Calculated properties

compound; space group; case; theory; remark; result
HfO₂-on-silicon system with (001) substrate orientation; -; "Si atom (bonded to 1 H at 1.51 Å, 1 O at 1.65 Å and 2 Si at 2.39 to 2.42 Å; bonded to the added H; 0.1 Å into the Si from the interface) at an O vacancy with added 2 H (charge 0; at the interface) in a stack"; HSE06; one small model of the interface; ground-state IAO charge of Si 0.70 e
a parallel bilayer of GaSe in AbbA BccB stacking; -; at +2% biaxial strain, sites lettered from the bottom, anions in capitals; rev-vdW-DF2; not checked against measurements; "ΔV (top vacuum − bottom vacuum) -21.4 mV; interlayer shear mode of rigid layers 14.0 cm^-1; wavenumber of the rigid-layer breathing mode 25.2 cm^-1; average electrostatic potential at the top-layer atoms relative to the bottom-layer atoms -22.9 mV"
B1-phase AlN with Mg occupying 12.5% and Hf occupying 12.5% of cation sites; -; fully relaxed, single Al₃₆Mg₆Hf₆N₄₈ SQS; PBEsol; the same calculation in r2SCAN+rVV10 missed its lab check; total energy relative to the wurtzite structure 63.9 meV per formula unit
cubic BAs; F-43m; Ce on B's site; HSE06; -; "d_min(Ce–As), q = 0 2.60 Å; off-center displacement of Ce (charge state 0) 0.95 Å"
β-ZrF₄(100) with one added ZrF₄ unit; -; reaction Zr* + 4 F* + 2 H2(g) → ZrH2F2(g) + 2 HF(g) at the added Zr atom (originally bonded to 6 F), periodic surface cell, 1.54 nm² in area; HSE06-D3(BJ)//r²SCAN+rVV10; r2SCAN+rVV10 missed its lab check on which materials etch; overall reaction energy per atom removed 5.89 eV
the reactant complex of the gas-phase protolysis NbClF4 + HCl → NbCl2F3 + HF; -; singlet; ωB97M-V//ωB97X-D3(BJ); not checked against measurements; ΔH_298 with respect to the isolated reactants -23.3 kJ/mol
Si-H bond cleavage in Si(SiH₃)(SnH₃)(OH)-H (a cluster model of SiGeSn) by F⁻ in aqueous solution; -; microsolvated by 3 extra waters, 1 mol/L etchant, associative route; ωB97M-V/SMD//B3LYP-D4; "this method missed its lab check; no saddle was found, so a constrained structure stands in for it"; ΔE_elec of TS1 (Si-F formation) vs. separated reactants -39.3 kJ/mol
gas-phase proton-transfer ligand exchange between VOCl₃ and HN(CH₃)₂ forming VO(N(CH₃)₂)Cl₂ + HCl; -; -; r²SCAN-D4//ωB97X-D3(BJ); the same calculation in ωB97M-V missed its lab check on transition metals' reaction enthalpies; enthalpy of reaction at 298 K -17.5 kJ/mol
unsupported (010) nanosheet comprising 6 cationic layers of orthorhombic Pca21-Hf₀.₅Zr₀.₅O₂; -; polar axis c, Hf and Zr in alternate planes, 2×1 cell, bare, doped with 1 La for Hf and 1 interstitial H per 53 Å² cell, dopants in the middle layers; r²SCAN on r²SCAN+rVV10 geometries; "not checked against measurements; the doped film is only metastable; includes a lasting rearrangement of the host"; "solution energy relative to hexagonal La₂O₃, H₂O and monoclinic HfO₂ -0.400 eV per La; magnitude of the dopant-induced change in the vacuum potential step across the slab 0.43 eV"
Pt(001)/BaTiO₃(001)/SrRuO₃(001) capacitor, listed top to bottom, with SrO-ended SrRuO₃ and tetragonal P4mm BaTiO₃, in short circuit; -; 17 cation planes ending in TiO₂, cubic perovskite SrRuO₃ and fcc Pt electrodes coherently matched to the film, abrupt single-domain model, P pointing from the top interface toward the bottom after self-switching from the opposite polarity; PBEsol on r²SCAN+rVV10 geometries; "the same calculation in HSE06 missed its lab check; sensitive to spin; a band edge is near the Fermi level in r2SCAN+rVV10, so carriers may spill into the film"; "electron barrier height for polarization directed away from the interface 0.27 eV; electron barrier height for polarization directed toward the interface 0.02 eV; hole Schottky barrier height with polarization pointing away from the interface 1.55 eV; hole barrier Φ_h at the interface with positive bound polarization charge 1.80 eV"
post-reactive complex for HfF₄ + SiH₂I₂ → HfF₃I + SiH₂FI (ligand exchange, gas phase); -; in the singlet electronic state; ωB97X-D3(BJ); -; "entropy relative to the separated reactants at 298 K and 1 bar -145.8 J/(mol K); Hirshfeld charge of the first reactant fragment -0.12 e"
α-Al₂O₃; R-3c; fluorine in an interstitial position, q = +1; HSE06; -; "smallest eigenvalue of the on-site force-constant matrix of F 5.3 eV/Å²; on-site force constant of F along the intermediate principal axis 11.3 eV/Å²; F self-force constant along the stiffest principal axis 20.2 eV/Å²"
bulk LiF; Fm-3m; etch reaction LiF(s) + Htfac(g) → Li(tfac)(g) + HF(g) (tfac = trifluoroacetylacetonate); rev-vdW-DF2//r²SCAN+rVV10; only r2SCAN+rVV10 has a lab check's verdict; overall reaction energy per atom removed 1.95 eV
bare AlN(10-10); -; ordered monolayer of the carboxylic acid C7HF5O2 (R-COOH → RCOO* + H*, R = pentafluorophenyl, H* on a surface anion), 4.32 molecules per nm², 2 per cell; r²SCAN+rVV10 on rev-vdW-DF2 geometries; not checked against measurements; SAM formation energy per molecule vs the unfunctionalized surface and gas-phase precursor (negative if exothermic) -4.77 eV
CZr; Fm-3m; shear plane (110), shear direction [1-10], remaining stresses zero; r2SCAN; past the first instability in r2SCAN; "minimum eigenvalue of the acoustic tensor at 14% shear strain 103.3 GPa; minimum eigenvalue of the acoustic tensor at 24.5% shear strain 25.7 GPa"
AlMo₃; Pm-3n; unsupported (100) film with a thickness of 1.42 nm, made, 11 atomic layers thick, two Al/Mo-terminated surfaces, T = 300 K, current parallel to the more resistive in-plane <100> axis; RPBE on rescaled r²SCAN geometries; not checked against measurements; "conductance per unit width in the ballistic limit 9.63 G₀/nm; area-specific ballistic conductance G_bal/A 0.520 ×10¹⁵ S/m²; area-normalized ballistic conductance relative to bulk 0.923; bulk-normalized conductivity (CRTA, same τ as bulk) 0.723"
reaction Al(C₂H₅)F* → Al(C₂H₅)* + F* on RuAl(110); -; -; non-spin-polarized r²SCAN+rVV10//rev-vdW-DF2; "the same calculation in rev-vdW-DF2 missed its lab check; these minima needn't be the lowest"; "E_a (forward, from the last local minimum before the TS) 0.341 eV; barrier of the reverse reaction from the nearest minimum on the product side of the transition state 0.032 eV"
Al on Si's site near the interface of SiO2 on the polar faces of Al0.25Ga0.75N; -; 5.7 Å into the amorphous SiO2 from interface 2, the N face, (000-1), of Al0.25Ga0.75N against SiO2, at a site bonded to 4 O; HSE06; "one site in one model; a metastable level; this method missed its lab check"; "defect transition level (+1/0) above E_V of Al₀.₂₅Ga₀.₇₅N 0.45 eV; (+1/0) charge transition level below the CBM of Al₀.₂₅Ga₀.₇₅N 3.27 eV; E_t − E_v (+1/0), a-SiO₂ 1.28 eV; depth of the (+1/0) defect level below the conduction band edge of amorphous SiO₂ 6.20 eV"
bixbyite O₃Y₂; -; bismuth incorporated on the yttrium sublattice, charge -1, spin 1/2, on the Y site with 6 O at a mean 2.28 Å, about C3 symmetry, nucleus: Y with 6 O at 2.24 to 2.34 Å, 3.74 Å from the atom with the most spin, mean of 3 alike; DD-PBE0 on HSE06 geometries; this charge is never the stable one; spin density integrated over the atom's Voronoi cell 0.028 electrons
amorphous Ga₂O₃; -; "O atom (bonded to 3 Ga; 2.58 Å from the defect) at an O vacancy (charge 0; the missing O was bonded to 3 Ga; nearest metals Ga at 1.4 Å, Ga at 1.7 Å, Ga at 2.3 Å, Ga at 3.0 Å and Ga at 3.6 Å)"; LAK on r²SCAN geometries; "such values missed their lab check; a learned potential made the glass"; ¹⁷O QCC (C_Q) 5.53 MHz
Hf on Si's site near the interface of Hf0.5Zr0.5O2/SiO2 on Si(001); -; 2.5 Å into the amorphous SiO2 from interface 2, the first interface of SiO2 with Hf0.5Zr0.5O2, at a site bonded to 4 O; HSE06; "one site in one model; shallow levels aren't counted"; stable charge q for E_V ≤ E_F ≤ E_C of Si 0.00 e
polar orthorhombic Hf₀.₅Zr₀.₅O₂ (space group 29) with cation-site Ba at 3.12% and compensating O vacancies on 1.56% of the O sublattice; -; epitaxially strained to the (111) plane of the polar phase at +2% biaxial strain, in its own lowest-energy orientation, single Zr₁₆Hf₁₅BaO₆₃ SQS; r²SCAN+rVV10; -; "ECN(O) 3.3; average first-shell bond length of O 2.145 Å"
aqueous conversion of [Ti(C2O4)(H2O)4]⁺ (octahedral, doublet, ligand bound by 2 carboxyl O) to [Ti(C2HO4)(OH)(H2O)4]⁺ (octahedral, doublet, ligand bound by 1 carboxyl O, protonated at carboxyl O); -; "balanced by liquid water; ligand, in any protonation state: oxalate"; r²SCAN-D4/SMD//B3LYP-D4 with no outer waters; not checked against measurements; Gibbs energy change under standard-state conditions at 25 °C 26.4 kJ/mol
c-Si; -; silicon self-interstitial, net spin moment: 0 μB for charge 0, 1 μB for charge -1; HISS; such values missed their lab check; "vertical absorption energy for exciting an electron from the defect at charge -1 to the conduction band 0.13 eV; photon energy of vertical emission on hole capture at charge -1, if radiative 1.29 eV"
amorphous In₂O₃; -; "In atom (bonded to 6 O; 2.89 Å from the defect) at interstitial H (charge -1; as a hydroxyl; nearest metals In at 2.5 Å, In at 2.6 Å, In at 2.8 Å, In at 2.9 Å and In at 3.0 Å)"; HSE06 on r²SCAN geometries; "such values missed their lab check, which had only other elements; a learned potential made the glass; it may ionize in a larger cell; metals trap two of the electrons, and in HSE06 such forms are almost never as stable as charge +1; includes a lasting rearrangement of the glass"; ¹¹⁵In quadrupole coupling C_Q (eQV_zz/h) -114 MHz
one iridium atom incorporated on the silicon sublattice of CoSi at 3.0 Å below the Co/Si-terminated (100) face; -; -; r²SCAN+rVV10 on rescaled rev-vdW-DF2 geometries; "the same calculation in rev-vdW-DF2 missed its lab check on pure metals; the slab may have a lower magnetic state; the clean slab may be magnetic"; reaction energy ΔE for host + Ir(s) → Ir-substituted host + Si(s) 2.67 eV
reaction Ru(cymene)(chd)* → Ru(cymene)* + chd* on Ru(10-15) precovered with 5.9 O per nm²; -; 1.69 nm² cell, chd: 1,3-cyclohexadiene, cymene: p-cymene; harmonic transition-state theory on RPBE//rev-vdW-DF2; "the barrier may be far too high, as the path may not begin at the reactant's lowest pose; the layer rearranges into a higher form than its reference, and a lower one may exist; the search may have missed a lower arrangement of the layer; may be too fast, as any rise to the separated fragments isn't counted"; log₁₀ of the reaction probability per gas-surface collision at 300 °C, without blocking by the layer -15.0
(111)-oriented diamond with hydrogen termination (one H per topmost C); -; "band of the antisymmetric deformation of CH3 bonded to N (mixed with the umbrella of CH3 bonded to N; 12 modes per cell) at the reacting site after the step C-H* + Hf(NMe2)4 → C-Hf(NMe2)3* + HNMe2, computational cell 0.9 nm² in area"; r²SCAN+rVV10; the product may have lower forms; "minimum harmonic wavenumber among the band's modes 1451 cm^-1; upper end of the band's harmonic frequency range 1502 cm^-1; harmonic IR band position for out-of-plane polarization 1466 cm^-1; ν̃_harm for in-plane polarised light 1475 cm^-1"
the reaction HfCpCl3* + SiCl3* → HfCpCl2* + SiCl4* on Si-terminated HfSi(210) (axes b < c < a); -; -; harmonic transition-state theory on rev-vdW-DF2; this method missed its lab check on barriers; "200 °C forward rate constant per site at unit coverages, log10(k/s⁻¹) -6.8; 300 °C forward rate constant per site at unit coverages, log10(k/s⁻¹) -3.1; 400 °C forward rate constant per site at unit coverages, log10(k/s⁻¹) -0.5"
loss of a C atom from CCF₂* to the Rh(100) surface, leaving CF₂* + C*; -; -; harmonic transition-state theory on r²SCAN+rVV10//rev-vdW-DF2; the same calculation in rev-vdW-DF2 missed its lab check on barriers; "log10(k_1/s⁻¹), forward step, T = 200 °C 3.2; log10(k_1/s⁻¹), forward step, T = 300 °C 5.0; log10(k_1/s⁻¹), forward step, T = 400 °C 6.3; log10 of the reverse rate coefficient in s⁻¹ per surface site at 300 °C, for unit coverages of the reacting species -2.0"
B interstitial in a-W₄N; -; atom relaxed after insertion at the largest voids, unweighted mean over sites; RPBE on r²SCAN geometries; "the same calculation in r2SCAN missed its lab check; a learned potential made the glass; single hops understate the barrier to diffusion"; "lowest hopping barrier (single jump) 0.91 eV; E_sol(TS) of the lowest-barrier hop, ref. bulk B 0.88 eV"
AlHCl₂ on Al-terminated NiAl(100); -; -; optB88-vdW//rev-vdW-DF2; the same calculation in rev-vdW-DF2 missed its lab check; "E_ads (negative if bound) -2.64 eV; reaction energy of formation from solid aluminum, gaseous HCl and gaseous H₂ -4.55 eV"